Ba3Sc2WO9 (space group P-3m1, no. 164), element: O
functional: r2SCAN, with a core hole
mean O 1s binding energy with a core hole: 527.83 eV
range of the O 1s binding energies over the sites: 0.86 eV

NiTeO4 (space group P21/c), element: O
functional: r2SCAN, with a core hole
mean O 1s binding energy with a core hole: 529.65 eV
range of the O 1s binding energies over the sites: 0.84 eV